Pu2(SO4)3 (C2/c) | r²SCAN+U | abs(m_spin) on Pu (SOC) 4.28 Bohr magnetons | net spin moment μ_S from a spin-orbit calculation 9.71 μB per formula unit